InSe3 (space group P1) was studied in rev-vdW-DF2, where its net magnetic moment equals 0.00 μB per atom.

2H-tantalum(IV) selenide was studied in optB86b-vdW, where its net magnetic moment equals 0.00 μB per atom.